Simulation summary

Task: estimate the DFT-r2SCAN result for a single F-for-O substitution in a low-density model of amorphous InGaZnO4 at 4.75 g/cm³ (at an O site originally bonded to Ga at 1.83 Å, In at 2.10 Å, In at 2.21 Å) (remark: a learned potential made the glass; not checked against measurements; one site in one model; includes a lasting rearrangement of the glass).
Answer: Ec − ε(+/-) -0.44 eV